First-principles data

Formula & System & Functional & Remark & Result \\
\hline
interstitial H near the interface of pseudomorphic Ge on Si(001) & depth 7.3 Å in Ge (interface 1), bonded to 2 Ge in charge state +1 and to 1 Ge in charge state -1 & HSE06 & one site in one model; this method missed its lab check & transition level above valence band of Ge (+1/-1) 0.00 eV; transition level below conduction band of Ge (+1/-1) 0.45 eV; transition level above valence band of Si (+1/-1) 0.96 eV; transition level below conduction band of Si (+1/-1) 0.16 eV \\
near-interface O vacancy in Al$_{2}$O$_{3}$/Ge(001) & interface 2 (bottom Ge(001) face against a-Al$_{2}$O$_{3}$), d = 6.0 Å into the Al$_{2}$O$_{3}$, site bonded to 3 Al atoms & r²SCAN & one site in one model; one charge is only metastable; includes a wider rearrangement of the stack; not converged with the cell's size; a lower structure may be missing; the same calculation in HSE06 missed its lab check & transition level above valence band of Ge (+2/+1) 0.75 eV \\
B≡Ge3 in place of •Ge≡Ge3 near the (001) Ge/HfO$_{2}$ interface & in the germanium layer, 0.6 Å away from interface 2 with HfO$_{2}$, bottom (001) face & HSE06 & one site in one model; one charge is only metastable; this method missed its lab check & transition level above valence band of Ge (-1/-2) 1.21 eV \\
interstitial H in the GeO$_{2}$/Ge(001) interface region & site in a-GeO$_{2}$ at 0.3 Å from interface no. 2, coordinated by 1 O in the +1 state and by 1 O in the -1 state & r²SCAN & one site in one model; one charge is only metastable; includes a wider rearrangement of the stack; the H stays a proton, with its electrons on the stack's own atoms; the same calculation in HSE06 missed its lab check & transition level above valence band of Ge (+1/-1) 0.39 eV \\